{"compound": "Pt2Te2Se3S5", "space_group": "P1", "method": "r2SCAN+rVV10", "volume [Å³/atom]": 22.9}